First-principles data

- substitutional Ga on an Hf site near the amorphous HfO2/amorphous InGaZn4O7 interface, 6.0 Å deep in the a-HfO2 layer measured from interface 2, bonded to 6 O: DFT-HSE06 (remark: one site in one model; shallow levels aren't counted) stable charge with the Fermi level at the VBM of amorphous InGaZn4O7 2 e, stable charge with the Fermi level at the CBM of amorphous InGaZn4O7 -1 e
- substitutional N on an O site near the amorphous Al2O3/amorphous InGaZn4O7 interface, 5.2 Å deep in the a-Al2O3 layer measured from interface 1, bonded to 3 Al: HISS (remark: one site in one model; shallow levels aren't counted) stable charge with the Fermi level at the VBM of amorphous InGaZn4O7 1 e, stable charge with the Fermi level at the CBM of amorphous InGaZn4O7 -1 e